Computed values

Co-on-W substitution at the tetragonal-WSi<sub>2</sub>(110)/3C-SiC(111) coincidence interface, Si-terminated on the SiC side, solute coverage 1 atom per 0.71 nm², 4:9 coincidence cell, 0.2° rotation, SiC strained -1.7% and -2.5%; r²SCAN (remark: this method missed its lab check; an idealized interface, with no sites tried inside the SiC; includes a transfer of charge that parted faces wouldn't have); change in ideal work of separation per segregant atom, Rice-Wang thermodynamic model, segregant on the SiC fracture surface (negative if embrittling): 1.81 eV; change in ideal work of separation per unit area on solute segregation, solute remaining on the SiC surface: 0.41 J m⁻²
N at the coincidence interface of Cu(111) with Ta-terminated rock-salt TaN(111), one solute atom per 0.72 nm², matched at 13:9 surface cells, rotated by 13.9°, TaN strained by -2.3% and -2.3%; r²SCAN (remark: this method missed its lab check; an idealized interface, with no sites tried inside the TaN; the partner has distorted; the conductor would break within itself first); change in ideal work of separation per segregant atom, Rice-Wang thermodynamic model, segregant on the TaN fracture surface (negative if embrittling): -2.27 eV; change in ideal work of separation per unit area on solute segregation, solute remaining on the TaN surface: -0.51 J m⁻²
Sc at the bcc Mo Σ13 (510)[001] symmetric tilt boundary, one segregated atom for every 0.76 nm² of boundary; RPBE (remark: only its sign in r2SCAN was checked against measurements); free-surface minus interface segregation energy per solute atom (Rice-Wang, negative = embrittling), with the most stable site on either fracture surface: -0.61 eV
Al substituting for Si at the coincidence interface of Si-terminated NiSi2(111) with N-terminated TiN(111), one solute atom per 0.88 nm², matched at 7:12 surface cells, rotated by 10.9°, TiN strained by -2.8% and -2.8%; PBEsol (remark: the same calculation in r2SCAN missed its lab check; an idealized interface, with no sites tried inside the TiN; the conductor would break within itself first; the fracture surfaces are metastable); change in ideal work of separation per segregant atom, Rice-Wang thermodynamic model, segregant on the TiN fracture surface (negative if embrittling): -0.46 eV